Q: What does binary-encounter-Bethe (BEB) theory on G0W0 levels//ωB97X-D3(BJ) give for gaseous Mo(CO) (name: carbonylmolybdenum) (remark: not checked against measurements)?
A: The total EI cross section (8 eV) is 0.341 Å², the total EI cross section (10 eV) is 1.56 Å², the total EI cross section (12 eV) is 2.69 Å², the total EI cross section (15 eV) is 4.13 Å², the total EI cross section (20 eV) is 6.32 Å² and the total EI cross section (30 eV) is 8.88 Å².

Q: What does binary-encounter-Bethe (BEB) theory on G0W0 levels//ωB97X-D3(BJ) give for gaseous Ta(SH)4 (name: tetrakis(sulfanyl)tantalum) (remark: not checked against measurements)?
A: The total EI cross section (8 eV) is 0.0875 Å², the total EI cross section (10 eV) is 0.430 Å², the total EI cross section (12 eV) is 2.02 Å², the total EI cross section (15 eV) is 5.73 Å², the total EI cross section (20 eV) is 11.4 Å² and the total EI cross section (30 eV) is 18.2 Å².

Task: estimate the binary-encounter-Bethe (BEB) theory on G0W0 levels//ωB97X-D3(BJ) result for gaseous SbMe2(NEt2) (name: (diethylamido)dimethylantimony) (remark: not checked against measurements).
Answer: total EI cross section (8 eV) 0.0127 Å², total EI cross section (10 eV) 0.722 Å², total EI cross section (12 eV) 1.83 Å², total EI cross section (15 eV) 4.61 Å², total EI cross section (20 eV) 10.7 Å² and total EI cross section (30 eV) 19.0 Å²

Task: estimate the binary-encounter-Bethe (BEB) theory on G0W0 levels//ωB97X-D3(BJ) result for gaseous Cu(acac)(NCMe) (name: (acetonitrile)(acetylacetonato)copper) (remark: not checked against measurements).
Answer: total EI cross section (8 eV) 0.159 Å², total EI cross section (10 eV) 0.991 Å², total EI cross section (12 eV) 2.08 Å², total EI cross section (15 eV) 4.48 Å², total EI cross section (20 eV) 9.92 Å² and total EI cross section (30 eV) 18.2 Å²

Task: estimate the binary-encounter-Bethe (BEB) theory on G0W0 levels//ωB97X-D3(BJ) result for gaseous In(allyl) (name: (allyl)indium) (remark: not checked against measurements; a structure keeps a stray imaginary mode).
Answer: total EI cross section (8 eV) 0.142 Å², total EI cross section (10 eV) 0.977 Å², total EI cross section (12 eV) 1.92 Å², total EI cross section (15 eV) 3.59 Å², total EI cross section (20 eV) 6.36 Å² and total EI cross section (30 eV) 10.1 Å²

Q: What does binary-encounter-Bethe (BEB) theory on Hartree-Fock orbitals with an ωB97M-V threshold give for gaseous MnCp(CO)2(PF3) (name: dicarbonyl(cyclopentadienyl)(trifluorophosphine)manganese) (remark: not checked against measurements; its ionization threshold is unsure)?
A: The total EI cross section (8 eV) is 0.0103 Å², the total EI cross section (10 eV) is 0.504 Å², the total EI cross section (12 eV) is 1.33 Å², the total EI cross section (15 eV) is 2.59 Å², the total EI cross section (20 eV) is 5.86 Å² and the total EI cross section (30 eV) is 12.9 Å².

Task: estimate the binary-encounter-Bethe (BEB) theory on Hartree-Fock orbitals with an ωB97M-V threshold result for gaseous Sn(MeCp)2 (name: bis(methylcyclopentadienyl)tin) (remark: not checked against measurements).
Answer: total EI cross section (8 eV) 0.161 Å², total EI cross section (10 eV) 1.80 Å², total EI cross section (12 eV) 4.00 Å², total EI cross section (15 eV) 7.12 Å², total EI cross section (20 eV) 13.6 Å² and total EI cross section (30 eV) 23.1 Å²

Task: estimate the binary-encounter-Bethe (BEB) theory on Hartree-Fock orbitals with an ωB97M-V threshold result for gaseous IrCp(vtms)(CO) (name: carbonyl(cyclopentadienyl)(vinyltrimethylsilane)iridium) (remark: not checked against measurements).
Answer: total EI cross section (8 eV) 0.116 Å², total EI cross section (10 eV) 0.662 Å², total EI cross section (12 eV) 1.95 Å², total EI cross section (15 eV) 5.09 Å², total EI cross section (20 eV) 12.4 Å² and total EI cross section (30 eV) 23.5 Å²

Task: estimate the binary-encounter-Bethe (BEB) theory on G0W0 levels//ωB97X-D3(BJ) result for gaseous Co(CO)2(NO)(PH3) (name: dicarbonyl(nitrosyl)(phosphine)cobalt) (remark: not checked against measurements; spin-contaminated).
Answer: total EI cross section (8 eV) 0.00784 Å², total EI cross section (10 eV) 0.509 Å², total EI cross section (12 eV) 1.17 Å², total EI cross section (15 eV) 2.27 Å², total EI cross section (20 eV) 5.48 Å² and total EI cross section (30 eV) 10.8 Å²

Q: What does binary-encounter-Bethe (BEB) theory on G0W0 levels//ωB97X-D3(BJ) give for gaseous Mo(O)Et (name: ethyloxomolybdenum) (remark: not checked against measurements)?
A: The total EI cross section (8 eV) is 0.0829 Å², the total EI cross section (10 eV) is 0.602 Å², the total EI cross section (12 eV) is 1.37 Å², the total EI cross section (15 eV) is 3.01 Å², the total EI cross section (20 eV) is 5.91 Å² and the total EI cross section (30 eV) is 9.83 Å².

Q: What does binary-encounter-Bethe (BEB) theory on Hartree-Fock orbitals with an ωB97M-V threshold give for gaseous Rh(NMe2)3 (name: tris(dimethylamido)rhodium) (remark: not checked against measurements)?
A: The total EI cross section (8 eV) is 0.225 Å².

Task: estimate the binary-encounter-Bethe (BEB) theory on G0W0 levels//ωB97X-D3(BJ) result for gaseous Co(acac)(C2H4) (name: (acetylacetonato)(ethylene)cobalt) (remark: not checked against measurements).
Answer: total EI cross section (8 eV) 0.0314 Å², total EI cross section (10 eV) 0.561 Å², total EI cross section (12 eV) 1.50 Å², total EI cross section (15 eV) 3.66 Å², total EI cross section (20 eV) 8.77 Å² and total EI cross section (30 eV) 16.5 Å²

Q: What does binary-encounter-Bethe (BEB) theory on G0W0 levels//ωB97X-D3(BJ) give for gaseous Ti(NEtMe)4 (name: tetrakis(ethylmethylamido)titanium) (remark: not checked against measurements)?
A: The total EI cross section (8 eV) is 0.151 Å², the total EI cross section (10 eV) is 1.57 Å², the total EI cross section (12 eV) is 3.47 Å², the total EI cross section (15 eV) is 8.70 Å², the total EI cross section (20 eV) is 20.2 Å² and the total EI cross section (30 eV) is 36.6 Å².

Task: estimate the binary-encounter-Bethe (BEB) theory on G0W0 levels//ωB97X-D3(BJ) result for gaseous AsEt2 (name: diethylarsenic) (remark: not checked against measurements).
Answer: total EI cross section (8 eV) 0.00985 Å², total EI cross section (10 eV) 0.470 Å², total EI cross section (12 eV) 1.35 Å², total EI cross section (15 eV) 3.23 Å², total EI cross section (20 eV) 7.14 Å² and total EI cross section (30 eV) 12.5 Å²

Task: estimate the binary-encounter-Bethe (BEB) theory on G0W0 levels//ωB97X-D3(BJ) result for gaseous Mo(vtms)(CO)5 (name: pentacarbonyl(vinyltrimethylsilane)molybdenum) (remark: not checked against measurements).
Answer: total EI cross section (8 eV) 0.0588 Å², total EI cross section (10 eV) 1.15 Å², total EI cross section (12 eV) 2.60 Å², total EI cross section (15 eV) 5.71 Å², total EI cross section (20 eV) 13.9 Å² and total EI cross section (30 eV) 26.4 Å²

Q: What does binary-encounter-Bethe (BEB) theory on Hartree-Fock orbitals with an ωB97M-V threshold give for gaseous Mg(OH)(Me-amd) (name: (N,N'-dimethylacetamidinato)(hydroxo)magnesium) (remark: not checked against measurements)?
A: The total EI cross section (8 eV) is 0.0333 Å², the total EI cross section (10 eV) is 0.429 Å², the total EI cross section (12 eV) is 0.922 Å², the total EI cross section (15 eV) is 2.44 Å², the total EI cross section (20 eV) is 6.06 Å² and the total EI cross section (30 eV) is 11.7 Å².

Task: estimate the binary-encounter-Bethe (BEB) theory on G0W0 levels//ωB97X-D3(BJ) result for gaseous CoCp(CO)(CNMe) (name: carbonyl(cyclopentadienyl)(methyl isocyanide)cobalt) (remark: not checked against measurements).
Answer: total EI cross section (8 eV) 0.398 Å², total EI cross section (10 eV) 1.28 Å², total EI cross section (12 eV) 2.33 Å², total EI cross section (15 eV) 4.67 Å², total EI cross section (20 eV) 9.73 Å² and total EI cross section (30 eV) 17.6 Å²

Task: estimate the binary-encounter-Bethe (BEB) theory on G0W0 levels//ωB97X-D3(BJ) result for gaseous TeMe (name: methyltellurium) (remark: not checked against measurements).
Answer: total EI cross section (8 eV) 0.00400 Å², total EI cross section (10 eV) 0.737 Å², total EI cross section (12 eV) 1.71 Å², total EI cross section (15 eV) 3.13 Å², total EI cross section (20 eV) 5.28 Å² and total EI cross section (30 eV) 7.81 Å²

Q: What does binary-encounter-Bethe (BEB) theory on Hartree-Fock orbitals with an ωB97M-V threshold give for gaseous CoCp(py) (name: (cyclopentadienyl)(pyridine)cobalt) (remark: not checked against measurements)?
A: The total EI cross section (8 eV) is 0.567 Å², the total EI cross section (10 eV) is 1.55 Å², the total EI cross section (12 eV) is 2.67 Å², the total EI cross section (15 eV) is 4.95 Å², the total EI cross section (20 eV) is 9.60 Å² and the total EI cross section (30 eV) is 17.2 Å².

Q: What does binary-encounter-Bethe (BEB) theory on Hartree-Fock orbitals with an ωB97M-V threshold give for gaseous Ti(vinyl)(NMe2)3 (name: tris(dimethylamido)(vinyl)titanium) (remark: not checked against measurements)?
A: The total EI cross section (8 eV) is 0.0206 Å², the total EI cross section (10 eV) is 0.628 Å², the total EI cross section (12 eV) is 2.00 Å², the total EI cross section (15 eV) is 4.66 Å², the total EI cross section (20 eV) is 11.1 Å² and the total EI cross section (30 eV) is 21.1 Å².

Task: estimate the binary-encounter-Bethe (BEB) theory on G0W0 levels//ωB97X-D3(BJ) result for gaseous Ta(NtBu) (name: (tert-butylimido)tantalum) (remark: not checked against measurements).
Answer: total EI cross section (8 eV) 0.612 Å², total EI cross section (10 eV) 1.90 Å², total EI cross section (12 eV) 3.38 Å², total EI cross section (15 eV) 6.06 Å², total EI cross section (20 eV) 10.7 Å² and total EI cross section (30 eV) 16.5 Å²

Q: What does binary-encounter-Bethe (BEB) theory on Hartree-Fock orbitals with an ωB97M-V threshold give for gaseous Cr(CO)5(PH3) (name: pentacarbonyl(phosphine)chromium) (remark: not checked against measurements; its ionization threshold is unsure)?
A: The total EI cross section (8 eV) is 0.0521 Å², the total EI cross section (10 eV) is 0.585 Å², the total EI cross section (12 eV) is 1.18 Å², the total EI cross section (15 eV) is 2.17 Å², the total EI cross section (20 eV) is 5.15 Å² and the total EI cross section (30 eV) is 11.6 Å².

Task: estimate the binary-encounter-Bethe (BEB) theory on G0W0 levels//ωB97X-D3(BJ) result for gaseous Sn(iPr)(NMe2)2 (name: bis(dimethylamido)(isopropyl)tin) (remark: not checked against measurements).
Answer: total EI cross section (8 eV) 0.230 Å², total EI cross section (10 eV) 1.26 Å², total EI cross section (12 eV) 2.65 Å², total EI cross section (15 eV) 5.89 Å², total EI cross section (20 eV) 13.0 Å² and total EI cross section (30 eV) 23.0 Å²

Task: estimate the binary-encounter-Bethe (BEB) theory on G0W0 levels//ωB97X-D3(BJ) result for gaseous SiCp (name: (cyclopentadienyl)silicon) (remark: not checked against measurements).
Answer: total EI cross section (8 eV) 0.608 Å², total EI cross section (10 eV) 1.33 Å², total EI cross section (12 eV) 2.62 Å², total EI cross section (15 eV) 4.68 Å², total EI cross section (20 eV) 8.17 Å² and total EI cross section (30 eV) 12.9 Å²

Task: estimate the binary-encounter-Bethe (BEB) theory on G0W0 levels//ωB97X-D3(BJ) result for gaseous GeMe2(NMe2) (name: (dimethylamido)dimethylgermanium) (remark: not checked against measurements).
Answer: total EI cross section (8 eV) 0.192 Å², total EI cross section (10 eV) 0.732 Å², total EI cross section (12 eV) 1.59 Å², total EI cross section (15 eV) 3.48 Å², total EI cross section (20 eV) 7.92 Å² and total EI cross section (30 eV) 14.1 Å²